Calculated properties

Within RPBE//r2SCAN+rVV10, the reaction Si2H6(g) + H* → Si2H5* + H2(g) (exchange with a surface group; the molecule's Si atom gives one of its own H atoms to the leaving group, and takes the surface's) at a surface Si atom on H-covered Si(111) (1.15 nm² cell) (remark: not checked against measurements) is found to have an adsorption energy before reaction (negative if bound) of 0.12 eV, a reaction energy (from the separated reactants to the separated products) of 0.12 eV, a reaction energy (from the separated reactants to the adsorbed products, before desorption) of 0.13 eV and a desorption energy of the gaseous product of 0.00 eV.

Within ωB97M-V//r2SCAN+rVV10 with a CCSD(T) cluster correction, the etch step (*O)SiF3 + HF(g) → *OH + SiF4(g) (HF breaking the last Si-O back bond; once the site has reacted with 2 HF) on amorphous SiO2 surface with 4.1 OH nm⁻² (at a site where one Si atom starts bonded to F at 1.57, F at 1.57, F at 1.57, O at 1.59 Å, 1.45 nm² cell) (remark: not checked against measurements; one patch of a glass that a learned potential made; one site of one small amorphous model; the surface is metastable, as it has a lower form) is found to have an adsorption energy before reaction (negative if bound) of -0.69 eV, a reaction energy (from the separated reactants to the separated products) of 0.08 eV and a reaction energy (from the separated reactants to the adsorbed products, before desorption) of -0.28 eV.